Computed values

hydroxylated monoclinic HfO2(-111), with 2.3 terminal OH and 2.3 bridging OH per nm², surface Hf atom (bonded to 6 O, and to Cl of the adsorbate; 1.9 Å below the adsorbate-free surface's top heavy atom; one of 2 alike) beside the adsorbed product of the step O-H* + Si2Cl6 → O-Si(SiCl3)Cl2* + HCl (SiCl3 = trichlorosilyl), coverage 0.76 per nm² by r2SCAN+rVV10 (remark: the product may have lower forms) => shortest Hf–O bond length 2.02 Å, longest Hf–O bond length 2.32 Å, Hf–Cl(ads) bond length 2.70 Å